Calculated properties

ZnSnO3 (space group C2/m, #12) by DFT (PBE) → enthalpy of formation -1.52 eV atom⁻¹
InGa2Sb3Te9, isolated sheet by RPBE (remark: doubtful: it includes the strain energy of another functional's geometry) → enthalpy of formation -0.15 eV atom⁻¹
TiW (space group Cmmm) by DFT (PBE) (remark: doubtful: it includes the strain energy of another functional's geometry) → enthalpy of formation 0.00 eV atom⁻¹
ordered Mg0.25Cd0.25Zn0.5S (space group Cm, #8) by PET-OMat-S (machine-learned potential) → enthalpy of formation -0.91 eV atom⁻¹
Ge3P4 (space group P63/m, #176) by DFT (PBE) → enthalpy of formation 0.23 eV atom⁻¹
PdNiAgIn2 (space group P3m1, #156) by DFT (PBEsol) → enthalpy of formation -0.23 eV atom⁻¹
MgSiO3 (space group Ibam, #72) by DFT (PBEsol) → enthalpy of formation -2.82 eV atom⁻¹ [expt.: MgSiO3 (phase not stated): formation enthalpy -369.89 kcal/mol (298.15 K)]
ordered Zr0.75Ti0.25Se2 (space group Pmm2, #25) by DFT (LDA) (remark: doubtful: it includes the strain energy of another functional's geometry) → enthalpy of formation -1.21 eV atom⁻¹
beta-Zn2V2O7 by DFT (r2SCAN) (remark: doubtful: it includes the strain energy of another functional's geometry) → enthalpy of formation -2.19 eV atom⁻¹
MoW5C3Si3 (space group P31m, #157) by DFT (PBE) (remark: doubtful: it includes the strain energy of another functional's geometry) → enthalpy of formation -0.02 eV atom⁻¹
ordered InAl0.5Ga0.5O3 (space group Cm, #8) by DFT (PBE) → enthalpy of formation -1.88 eV atom⁻¹
SnSSe (space group P21/m, #11), isolated sheet, 1 ML by PET-OMat-S+D3(BJ) (machine-learned potential) → enthalpy of formation -0.37 eV atom⁻¹
NiCuAl2 (space group Cm, #8) by PET-OMat-S (machine-learned potential) → enthalpy of formation -0.39 eV atom⁻¹
Ta3Ge4Si2 (space group C2, #5) by SevenNet-l3i5 (machine-learned potential) → enthalpy of formation -0.30 eV atom⁻¹
In2SeS (space group Cm), sheet, 1 layer by PBE+D3(BJ) → enthalpy of formation -0.47 eV atom⁻¹
SnAsSe3 (space group R-3) by PET-MAD-S 1.6 (machine-learned potential) (remark: doubtful: it includes the strain energy of another functional's geometry) → enthalpy of formation -0.15 eV atom⁻¹